Formula, Case, Method, Remark, "Zr 3d5/2 binding energy (referenced to the vacuum level of the adsorbate-free surface, calibrated to one measured line) [eV]"
hydroxylated monoclinic ZrO2(001) surface (7.5 bridging OH/nm²), "surface Zr atom (bonded to 6 O, and to N of the adsorbate; 1.1 Å below the adsorbate-free surface's top heavy atom) beside the adsorbed product of the step O-H* + Ta(NMe2)5 → O-Ta(NMe2)4* + HNMe2, coverage 0.93 per nm²", r²SCAN ΔSCF on r²SCAN+rVV10 geometries, "its lab check passed, but had no case like this; its calibration, in a metal, may not carry over; the product may have lower forms; less sure for a transition metal in a compound", 186.63